DFT results

LAK on r²SCAN geometries predicts that an O atom (bonded to 3 Ga; 3.97 Å from the defect) at interstitial H (charge -1; as a hydroxyl; nearest metals Ga at 2.4 Å, In at 2.4 Å, Zn at 2.4 Å, In at 2.7 Å and Ga at 3.4 Å) in amorphous InGaZnO4 (cooled at 3 K/ps) (remark: such values missed their lab check; a learned potential made the glass; metals trap two of the electrons, and in HSE06 such forms are almost never as stable as charge +1; includes a lasting rearrangement of the glass) has a ¹⁷O QCC (C_Q) of 4.30 MHz.